Simulation summary

At the r2SCAN+rVV10 level, V₂Ga₅ (P4/mbm) shows a calculated band gap of 0.00 eV. In experiments on it, the band gap is 0 eV (Mn2Hg5 type, a metal, no gap). At the r2SCAN+U level, Mn2Si3O(PO4)6 (R-3) shows a net magnetization of 0.00 μB/atom.